DFT results

cesium iron selenide CsFeSe2 (C2/c, #15)
functional: r²SCAN
G: 7 GPa
Young modulus: 17 GPa

strontium titanium vanadium nitride Sr3Ti2VN6 (P4/nmm, #129)
functional: r²SCAN
G: 52 GPa
Young modulus: 138 GPa

TiIn intermetallic (P4/mmm, #123)
functional: PBEsol
G: 63 GPa
Young modulus: 158 GPa

scandium sulfide Sc3S4 (Cmmm, #65)
functional: r²SCAN
G: 55 GPa
Young modulus: 134 GPa

pyrochlore-type tungsten trioxide
functional: r²SCAN+U
G: 111 GPa
Young modulus: 262 GPa

zirconium nickel germanide Zr2NiGe2 (C2/m, #12)
functional: r²SCAN
G: 83 GPa
Young modulus: 210 GPa

rubidium gadolinium cadmium selenide RbGdCdSe3 (Cmcm, #63)
functional: r²SCAN+rVV10
G: 16 GPa
Young modulus: 41 GPa

VPd6Tl intermetallic (Fm-3m, #225)
functional: r²SCAN
G: 50 GPa
Young modulus: 135 GPa